Simulation summary

Co3Ru2, (001) thin film, ~13 Å thick ({110} of the parent cubic lattice)
functional: DFT (LDA)
net magnetic moment: 0.61 μB per atom

magnesium heptaboride (No. 12), P on the B site (site 1 of 5), 1 of 56 replaced
functional: r2SCAN+D3(BJ)-ATM
substitution energy: 3.50 eV

SrMg2Au (Cmcm), (110) surface, 4.1 Å film
functional: DFT-r2SCAN
density of states within about 0.2 eV of the Fermi level: 0.560 states/eV per atom

TaNb5As2P4 (Cm), neutral O interstitial, 36-atom cell, from the pure elements
functional: r2SCAN+D3(BJ)
formation energy: -1.67 eV

Rb2SiS3 (No. 12), Sr on the Rb site (5-fold site), 1 of 12 replaced
functional: DFT-r2SCAN
substitution energy: 0.48 eV

D019 Ti3In (P63/mmc), Na substituting for Ti, 8.33% Na
functional: DFT-r2SCAN
lattice constant a: 5.945 Å
lattice constant c: 4.803 Å
mean distance from the doped site to its 12 nearest neighbours: 2.985 Å
change in volume per atom: 2.037 %

ZrBa2S2Te2 (No. 139), neutral interstitial He atom, 35-atom cell, μi = μi(pure element)
functional: MS1
remark: doubtful: it includes the strain energy of another functional's geometry
formation energy: 0.58 eV

ZrTiO4 (Pmn21)
functional: DFT-r2SCAN
volume: 12.8 Å³ per atom

PbSnBe2Sb4 (No. 82)
functional: PET-OMAD-S (machine-learned potential)
volume: 28.0 Å³ per atom

SnVTi (No. 139), (0 0 1) facet, film thickness 7.1 Å
functional: HSE12s
density of states within about 0.2 eV of the Fermi level: 0.525 states/eV per atom

Au2RhSc (No. 123), W on the Sc site, 1 of 8 replaced
functional: DFT-r2SCAN
lattice constant a: 3.985 Å
lattice constant c: 4.169 Å
mean distance from the doped site to its 12 nearest neighbours: 2.819 Å
change in volume per atom: 0.035 %

InGa3AlP5 (P1), neutral In vacancy, 40-atom cell
functional: DFT-PBEsol
theoretical widest gap near the Fermi level: 0.670 eV
theoretical gap between filled and empty levels: 0.000 eV

Rb2PdP2 (Cmcm), (100) surface, 6.5 Å film
functional: DFT-r2SCAN
mean distance to the nearest neighbour: 2.659 Å
distance between the film's outermost nuclei: 6.451 Å
shortest distance between two atoms: 2.176 Å

Nb2Li6PO6 (No. 1), far configuration
functional: WC
remark: doubtful: it includes the strain energy of another functional's geometry
interaction energy of the pair (negative for attraction): -0.033 eV

AlFeMnW (No. 216), (1 1 0) facet, film thickness 6.2 Å
functional: DFT-PBEsol
net magnetic moment: 0.44 μB per atom

CdAl2S3Se (P1), P substituting for Se, 1 in 5
functional: r2SCAN+D4
net spin moment of the cell: 1 μB
largest spin moment on one atom: 0.480 μB